Computed values

## NiSnZn (F-43m)
r2SCAN meta-GGA results
remark: metallic, and in good metals electrons carry most of the heat
bulk over shear modulus: 2.70
longitudinal sound speed: 4.53 km/s
transverse sound speed: 2.25 km/s
mean sound speed: 2.53 km/s
Debye temperature: 293 K
minimum lattice thermal conductivity: 0.76 W/(m K)

## struvite-type TlMgAsO$_4$·6H$_2$O
r2SCAN+rVV10 results
field gradient Vzz (As): -1.64 ×10²¹ V/m²
field gradient's asymmetry (As): 0.92
quadrupole coupling size (As): 12.3 MHz
highest NQR line (As): 6.98 MHz

## AuBaIn (P-62m)
r2SCAN meta-GGA results
shear modulus: 13.0 GPa
Young's modulus: 35.0 GPa
Poisson ratio: 0.35
density: 8.47 g/cm³
hydrostatic bulk modulus: 33.8 GPa
universal anisotropy index: 3.2

## In$_4$PtZn (P4/mmm)
r2SCAN meta-GGA results
colour CIELAB (L*): 87
colour CIELAB (a*): -2
colour CIELAB (b*): -3
colour CIELAB (C*): 4

## Ga3Cl7 (Pna21)
r2SCAN+rVV10 results
mean Bader basin volume (Ga): 15.6 Å³
mean Bader basin volume (Cl): 31.0 Å³

## AmCaFeNaO$_6$ (F-43m)
r2SCAN+U results
electron density of states mass: 4.0 m_e
effective density of conduction states at 300 K: 2e+20 per cm³
distance to the next conduction band of its spin: 0.75 eV
distance to the conduction bottom of the other spin: 1.56 eV
hole mass: 4.0 m_e
hole density of states mass: 8.4 m_e

## Al$_9$Ru$_2$ (P2$_1$/c)
r2SCAN meta-GGA results
mean Bader charge (Ru): -5.45 e
mean Bader charge (Al): 1.21 e

## C8H14INO2Si (P21)
r2SCAN+rVV10 shifted to the HSE06 gap results
onset of direct absorption at 1 per μm: 3.48 eV
theoretical onset above band gap: 0.12 eV
onset of direct absorption at 10 per μm: 5.38 eV
direct absorption at 589 nm: 0.00 per μm
efficiency of an ideal solar cell 0.5 μm thick by direct absorption: 1.1 %

## Rh$_5$Sc$_2$Si$_2$Ti (P4/mbm)
r2SCAN meta-GGA results
permittivity at 633 nm (ε1): 7.5
permittivity at 633 nm (ε2): 17

## NpO$_6$Ra$_2$Sc (Fm-3m)
r2SCAN meta-GGA results
formation energy: -3.41 eV/atom

## B$_2$InRh$_5$Zr$_2$ (P4/mbm)
r2SCAN meta-GGA results
nearest neighbours (Rh–B): 2.21 Å
nearest neighbours (Zr–B): 2.67 Å
nearest neighbours (Rh–In): 2.73 Å

## Sc5Ni2PtIn2 (P4/mbm)
r2SCAN meta-GGA results
volume: 19.2 Å³/atom

## AlCu$_2$Zn$_6$ (C2/m)
r2SCAN meta-GGA results
width of hyperbolic range: 0.00 eV
mean interband ε2 from 800 to 2500 nm: 32

## GeLa$_4$PS$_2$ (P2/m)
r2SCAN+rVV10 results
plasma frequency: 3.27 eV
rms Fermi velocity: 6.42 ×10⁵ m/s
resistivity times mean free path: 29.5 ×10⁻¹⁶ Ω m²
lowest plasma frequency: 3.25 eV
highest plasma frequency: 3.28 eV
resistivity times mean free path along best axis: 29.1 ×10⁻¹⁶ Ω m²

## Cs$_2$Cu(SeO$_4$)$_2$·4H$_2$O (P2$_1$/c)
r2SCAN meta-GGA results
electron density of states mass: 19 m_e
effective density of conduction states at 300 K: 2.1e+21 per cm³
distance to the next conduction band of its spin: 0.00 eV
distance to the conduction bottom of the other spin: 1.94 eV
hole mass: 21 m_e
hole density of states mass: 11 m_e

## matlockite-type terbium oxide chloride
r2SCAN meta-GGA results
elastic constant (C11): 175 GPa
elastic constant (C12): 57.3 GPa
elastic constant (C13): 64.9 GPa
elastic constant (C33): 85.9 GPa
elastic constant (C44): 34.7 GPa
elastic constant (C66): 71.2 GPa

## Hg$_2$PbRb$_2$Se$_4$ (C2/m)
r2SCAN+rVV10 results
formation energy: -0.77 eV/atom

## Fe$_4$In$_9$Y$_{11}$ (Cmmm)
r2SCAN meta-GGA results
formation energy: -0.41 eV/atom

## RhPt12Sn3 (P4/mmm)
r2SCAN meta-GGA results
formation energy: -0.27 eV/atom

## CsIn2Br4 (C2)
r2SCAN+rVV10 results
electrons per atom (filled shells, Cs 5p): 6.0
band centre from the valence band top (filled shells, Cs 5p): -8.14 eV
electrons per atom (filled shells, In 5s): 1.6
band centre from the valence band top (filled shells, In 5s): -3.38 eV
electrons per atom (filled shells, In 5p): 1.1
electrons per atom (filled shells, Br 4p): 5.4

## CuMn$_5$Te$_8$ (F-43m)
r2SCAN+rVV10 results
electrons per atom (filled shells, Cu 3d): 9.8
band centre from the Fermi level (filled shells, Cu 3d): -2.63 eV
electrons per atom (filled shells, Mn 3d): 5.4
band centre from the Fermi level (filled shells, Mn 3d): -3.66 eV
electrons per atom (filled shells, Te 5s): 1.9
band centre from the Fermi level (filled shells, Te 5s): -11.42 eV

## PPd$_8$Zn$_2$ (P4/mmm)
r2SCAN meta-GGA results
nearest neighbours (Pd–P): 2.40 Å
nearest neighbours (Pd–Pd): 2.75 Å
nearest neighbours (Pd–Zn): 2.75 Å

## Ca$_2$InNi$_2$ (Cmmm)
r2SCAN meta-GGA results
mean Bader charge (Ca): 1.31 e
mean Bader charge (Ni): -0.90 e
mean Bader charge (In): -0.83 e

## CeClO$_3$Ti (C2/m)
r2SCAN+U results
nearest neighbours (Ti–O): 1.86 Å
nearest neighbours (Ce–O): 2.25 Å
nearest neighbours (Ce–Cl): 3.03 Å